Relaxed structures from a DFT study of Fe on Ga's site next to In on Ga's site in Ga2O3 (C2/m); on the Ga site with 6 O at a mean 2.00 Å and the Ga site with 6 O at a mean 2.00 Å

They can include metastable forms, forms that only their symmetry keeps from distorting, and reference structures, such as a clean host or a free molecule. Many lattices were held, and may come from another functional. Learned potentials proposed many of the starting structures, and made any amorphous part.

A supercell with the defect (1 Fe, 66 Ga, 1 In and 102 O atoms, net moment 5 μB), relaxed in HSE06:
170
Lattice="-3.3507 -4.5598 -11.2842 -1.3888 -12.1593 5.641 -10.8679 6.0797 -5.6454" pbc="T T T"
Ga -13.506 1.515 -15.262
O -13.065 -4.561 -13.496
O -13.051 -1.514 -13.492
O -13.048 1.521 -13.486
Ga -10.179 -3.054 -12.951
Ga -10.249 -0.034 -12.974
O -9.191 -4.572 -12.659
O -9.206 -1.522 -12.667
Ga -13.4 -6.085 -12.343
Ga -13.396 -3.037 -12.337
Ga -13.415 0.001 -12.327
O -11.52 -6.08 -11.661
O -11.519 -3.044 -11.652
O -5.382 -4.569 -11.646
O -11.538 -0.014 -11.637
O -13.572 -7.601 -10.938
O -7.44 -6.086 -10.926
O -13.574 -4.56 -10.931
O -7.444 -3.061 -10.921
O -13.575 -1.52 -10.924
Ga -11.692 -7.589 -10.261
Ga -11.684 -10.645 -10.249
Ga -5.542 -6.08 -10.239
Ga -11.691 -4.552 -10.246
Ga -5.538 -3.047 -10.238
Ga -11.691 -1.518 -10.235
Ga -11.677 1.521 -10.238
O -9.787 -7.579 -9.944
O -3.63 -6.08 -9.91
O -9.782 -4.549 -9.925
O -9.783 -1.525 -9.911
O -9.751 1.52 -9.935
Ga -8.795 -9.098 -9.688
Ga -8.791 -6.064 -9.645
Ga -8.786 -3.037 -9.625
Ga -8.791 -0.014 -9.61
O -12.053 -12.178 -9.111
O -12.058 -9.108 -9.121
O -5.875 -7.594 -9.081
O -12.039 -6.071 -9.094
O -5.887 -4.562 -9.083
O -12.037 -3.037 -9.083
O -5.872 -1.537 -9.068
O -12.019 0.006 -9.078
O -12.014 3.038 -9.079
O -8.278 -12.309 -7.919
O -8.27 -8.992 -7.946
O -8.327 -6.021 -7.874
O -8.329 -3.023 -7.852
O -8.329 0.002 -7.843
Ga -5.388 -10.64 -7.3
Ga -11.66 -9.095 -7.34
Ga -5.431 -7.595 -7.304
Ga -11.59 -6.066 -7.318
Ga -5.441 -4.557 -7.309
Ga -11.574 -3.034 -7.311
Ga -5.434 -1.521 -7.294
Ga -11.569 0.002 -7.303
Ga -11.564 3.04 -7.304
O -10.731 -10.637 -7.073
O -4.435 -12.176 -7.022
O -4.43 -9.107 -7.022
O -10.624 -7.603 -7.044
O -4.446 -6.072 -7.018
O -10.588 -4.555 -7.026
O -4.449 -3.042 -7.008
O -10.583 -1.518 -7.018
O -10.578 1.519 -7.021
O -10.576 4.559 -7.02
Ga -8.67 -13.735 -6.686
In -8.686 -10.645 -6.715
Fe -8.678 -7.549 -6.719
Ga -8.675 -4.529 -6.685
Ga -2.551 -3.041 -6.676
Ga -8.671 -1.513 -6.688
Ga -8.671 1.521 -6.688
O -6.764 -13.702 -5.999
O -6.674 -10.643 -5.954
O -12.933 -9.106 -5.993
O -6.745 -7.583 -5.99
O -12.913 -6.072 -6.006
O -6.776 -4.548 -6.012
O -6.777 -1.519 -6.005
O -6.781 1.514 -6.01
O -8.829 -6.033 -5.275
O -2.704 -4.558 -5.276
O -8.836 -3.03 -5.284
O -2.711 -1.512 -5.273
O -8.834 -0.003 -5.281
O -8.837 3.031 -5.286
O -8.818 -12.258 -5.234
O -8.813 -9.049 -5.222
Ga -6.918 -12.177 -4.574
Ga -6.921 -9.107 -4.573
Ga -13.077 -7.595 -4.593
Ga -6.935 -6.075 -4.602
Ga -6.94 -3.039 -4.6
Ga -6.946 -0.006 -4.596
Ga -6.953 3.023 -4.609
O -5.015 -15.207 -4.265
O -5.011 -12.172 -4.253
O -5.016 -9.118 -4.25
O -11.164 -7.589 -4.277
O -5.024 -6.074 -4.265
O -11.162 -4.557 -4.278
O -5.031 -3.04 -4.27
O -11.16 -1.517 -4.273
O -5.038 -0.007 -4.27
O -11.155 1.519 -4.272
Ga -4.025 -13.691 -3.975
Ga -4.035 -10.643 -3.978
Ga -10.178 -9.105 -3.966
Ga -4.038 -7.594 -3.978
Ga -10.171 -6.073 -3.986
Ga -4.04 -4.556 -3.981
Ga -10.175 -3.039 -3.985
Ga -4.047 -1.521 -3.978
Ga -10.169 -0.001 -3.984
Ga -10.167 3.038 -3.979
O -7.282 -10.645 -3.432
O -7.266 -7.583 -3.429
O -7.276 -4.557 -3.444
O -7.289 -1.525 -3.44
O -7.294 1.509 -3.439
O -3.573 -13.685 -2.198
O -3.579 -10.643 -2.203
O -9.717 -9.118 -2.199
O -3.574 -7.597 -2.208
O -9.712 -6.082 -2.214
O -3.571 -4.562 -2.213
O -9.703 -3.045 -2.216
O -3.577 -1.532 -2.209
O -3.592 1.48 -2.207
Ga -6.825 -10.638 -1.659
Ga -6.818 -7.594 -1.659
Ga -6.824 -4.562 -1.674
Ga -6.827 -1.53 -1.67
O -5.838 -12.158 -1.369
O -5.834 -9.118 -1.377
O -5.832 -6.075 -1.357
O -11.963 -4.564 -1.381
O -5.832 -3.045 -1.381
Ga -3.921 -9.12 -1.053
Ga -10.055 -7.597 -1.05
Ga -3.916 -6.08 -1.057
Ga -10.053 -4.563 -1.058
Ga -3.917 -3.047 -1.057
Ga -3.93 -12.159 -1.044
Ga -3.926 -0.024 -1.044
O -2.039 -9.117 -0.365
O -8.162 -7.598 -0.37
O -2.035 -6.078 -0.356
O -8.16 -4.567 -0.376
O -2.032 -3.04 -0.362
O -4.089 -7.599 0.349
O -4.083 -4.558 0.341
O -4.095 -10.636 0.366
O -10.22 -6.085 0.35
Ga -2.204 -10.639 1.046
Ga -2.204 -7.6 1.052
Ga -2.199 -4.559 1.054
O -6.437 -9.145 1.342
O -6.417 -6.087 1.404
Ga -5.44 -7.635 1.62
Ga -5.436 -10.651 1.661
O -2.548 -12.158 2.207
O -2.531 -9.123 2.201
O -2.542 -6.079 2.218
Ga -2.085 -12.161 3.979
Ga -2.089 -9.126 3.977
